Computed values

adsorbed B atom on the Cu(100) surface, most favorable site, 1.7 B atoms nm⁻² by rev-vdW-DF2 => perpendicular height of boron measured from the outermost atoms of the clean surface 0.53 Å, closest boron–copper contact distance 1.96 Å, Bader charge on B -0.12 e